Simulation summary

- ordered Cs0.25K0.25Na0.5Li3SiO4 (I4/m), conduction-band electrons: HSE06+SOC Seebeck coefficient (1e+18 cm⁻³ doping, 300 K) -412 μV/K, Seebeck coefficient (1e+19 cm⁻³ doping, 300 K) -220 μV/K, Seebeck coefficient (1e+20 cm⁻³ doping, 300 K) -73 μV/K
- GaAlSb2 (R3m): r2SCAN+rVV10 and r2SCAN effective longitudinal optical phonon frequency 33 meV